- NbIr in Pnma: r2SCAN formation energy -0.59 eV per atom
- Sr4Mg3 in Cmmm, Cd substituting for Mg, 1 in 12: PET-OMat-S (machine-learned potential) substitution energy -0.29 eV
- RbAuC2 in P4/mmm, Cu_{i}^{0} defect, 32-atom cell, from the pure elements: r²SCAN+D3(BJ) formation energy 1.68 eV
- Al4Zr2C5 in C2/m, Li_{Al} defect (site 2 of 2), 1 in 12: HSE06 density of states within about 0.4 eV of the Fermi level 0.202 states/eV per atom
- Rb2CdFCl3 in Immm: HSE06 calculated smallest direct gap 5.256 eV
- Zr2CuSi4(0 0 1) slab in Cmcm, 3.7 Å film: EV93 work function 3.93 eV
- Rh5CoAl4, film with its surfaces parallel to the (110) planes, about 8 Å thick, with Cu for the outermost Al: PBEsol magnetic moment 0.33 μB per atom
- Co4Ga3Ge(1 1 0) slab in P4/mmm, 4.0 Å film: HSE12 calculated band gap 0.00 eV